First-principles data

With GGA-PBEsol, we obtain for cubic BRh₆Sc₂ (Fm-3m, no. 225) a volume of 13.8 Å³/atom.
Calculations on C3H6N8 (P-1) (at 2 GPa) with DD-RSH-CAM yield a theoretical smallest direct gap of 6.945 eV.
Calculations on trigonal HfS₃Se₅Sn₃ (P3m1, no. 156) (+1% biaxial strain in the (0001) plane) with r2SCAN+rVV10 yield a theoretical band gap of 1.04 eV.
With HSE, we obtain for orthorhombic CaN₆ (Fddd, no. 70) (-3.6% biaxial strain in the (100) plane, other dimensions held) a theoretical smallest direct gap of 4.689 eV, an energy relative to the unstrained cell of 13.90 meV/atom and a mean in-plane stress, positive in tension of -4.472 GPa.
With HISS, we obtain for α-O (C2/m) a net magnetic moment of 1.00 μB/atom.
Calculations on orthorhombic MnO₈Rh₂W (Cmmm, no. 65) (-2.4% biaxial strain in the (100) plane) with HSE yield a theoretical band gap of 0.00 eV.
With PET-OMat-S (machine-learned potential), we obtain for MnFe2Zn3 (Cmmm) a lowest optical phonon at the zone centre (negative if imaginary) of 148.4 cm⁻¹.
Calculations on rhombohedral Bi₂KO₆Ru (R3, no. 146) (-3.6% biaxial strain in the (0001) plane, other dimensions held) with GGA-PBEsol yield a mean distance to the nearest neighbour of 2.052 Å, a shortest distance from Bi to its first shell of neighbours of 2.171 Å and a longest distance from Bi to its first shell of neighbours of 2.413 Å.
Calculations on rhombohedral Hg₂Mg₃STe₄ (R3m, no. 160) (+2% uniaxial strain along [1-100]) with SOGGA11-X yield a theoretical band gap of 2.85 eV.
With WC, we obtain for double perovskite Ba₂FeMoO₆ (remark: doubtful: it includes the strain energy of another functional's geometry) a formation energy of -2.54 eV/atom.
With GGA-PBEsol, we obtain for tetragonal ordered Hf₀.₅Zr₀.₅O₂ (I4₁/a, no. 88) (-1% biaxial strain in the (001) plane) an energy relative to the unstrained cell of 4.401 meV/atom and a mean in-plane stress, positive in tension of -6.113 GPa.
With PET-MAD-S 1.6 (machine-learned potential), we obtain for tetragonal NbSn₂TaY₂ (P-4m2, no. 115) (+1.5% shear strain between [110] and [001]) an energy relative to the unstrained cell of 0.668 meV/atom and a shear stress of 0.625 GPa.